HCN on Al/Sc-terminated Al3Sc(111) in the presence of preadsorbed nitrogen (12.1 × 10¹⁴ atoms/cm²), 1.16 nm² surface supercell
functional: rev-vdW-DF2
remark: the surface itself rearranges; the layer has a lower arrangement that the search missed; may include a further rebuilding of the surface
net charge of the adsorbed species by Bader analysis: -2.87 e
ΔΦ_ads: -1.00 eV
largest harmonic frequency of the adsorbed species: 2883 cm^-1

RuCp2 adsorbed on bare Ru(0001), coverage 0.99 per nm², intact
functional: r2SCAN+rVV10
remark: partly dissociated, with a bond stretched by over 18%
net charge of the adsorbed species by Bader partitioning: -0.40 e

Rh(C2H4)2(acac) adsorbed on Rh(111) precovered with 5.1 C2H5 per nm², 1.57 nm² cell, acac: acetylacetonate
functional: rev-vdW-DF2
net charge of the adsorbed species by Bader analysis: 0.03 e
ΔΦ_ads: -0.01 eV
largest harmonic frequency of the adsorbed species: 3109 cm^-1

H adsorbed at the Si termination of MnP-type RhSi(011) (b < a < c axis convention) in the presence of 15.2 pre-adsorbed F per nm², 1.58 nm² surface supercell
functional: rev-vdW-DF2
remark: the surface itself rearranges; the layer rearranges into a lower form than its reference; an adsorbed state may be short-lived; the layer has a lower arrangement that the search missed; may include a further rebuilding of the surface; the layer is metastable
net charge of the adsorbed species by Bader analysis: -0.15 e
ΔΦ_ads: 0.02 eV
largest harmonic frequency of the adsorbed species: 1534 cm^-1

CH2 adsorbed on the (110) face of molybdenum already covered with 2.3 cyclopentadienyl ligands per square nanometer, 1.75 nm² surface supercell
functional: rev-vdW-DF2
net charge of the adsorbed species by Bader analysis: -0.83 e
ΔΦ_ads: 0.06 eV
largest harmonic frequency of the adsorbed species: 2905 cm^-1

Ru(EtCp)2 adsorbed on Ge(100)-(2×1), with one OH and one H on each dimer, and every OH on the same side of the row, coverage 0.78 per nm², intact
functional: r2SCAN+rVV10
net charge of the adsorbed species by Bader partitioning: 0.04 e
adsorption-induced vacuum level shift: -0.42 eV

ZnEt2 adsorbed on hydroxylated monoclinic ZrO2(-111), with 2.3 terminal OH, 2.3 bridging OH and 2.3 H2O per nm², coverage 0.75 per nm², intact
functional: r2SCAN+rVV10
net charge of the adsorbed species by Bader partitioning: 0.01 e
adsorption-induced vacuum level shift: -0.06 eV

CH2 adsorbate on the Al termination of Al3Ti(110) with an existing CH3 adlayer (8.6 CH3 nm⁻²), 1.4 nm² surface supercell
functional: rev-vdW-DF2
remark: the surface itself rearranges; the layer rearranges into a lower form than its reference; an adsorbed state may be short-lived; the layer has a lower arrangement that the search missed; the layer is metastable
net charge of the adsorbed species by Bader analysis: -1.38 e
ΔΦ_ads: -0.16 eV
largest harmonic frequency of the adsorbed species: 2985 cm^-1